{"compound": "MoH3F3", "space_group": "R3m", "system": "at 4 GPa", "method": "evGW0@r2SCAN", "calculated E_gap [eV]": 5.37}